Ca₄LaIn₅ (P4/mmm, no. 123) / r²SCAN / interband imaginary permittivity ε″ at 3 eV 8.1 / interband imaginary permittivity ε″ at 5 eV 4.7
Cs₂RbCrOF₅ (Fmm2, no. 42) / r2SCAN+U / effective density of states for holes at T = 300 K 4.6e+20 per cm³ / energy offset ΔE to the next same-spin valence band 1.30 eV / absolute energy difference between the majority- and minority-spin VBMs 1.83 eV
ordered Ta₀.₂₅Nb₀.₇₅W (Pmmm, no. 47) / r²SCAN / colour parameter L* 78 / a* 3 / b* (CIELAB color) 0.00 / chroma C* 3
ZrCoPdAl (F-43m) / r²SCAN / computed electronic band gap 0.00 eV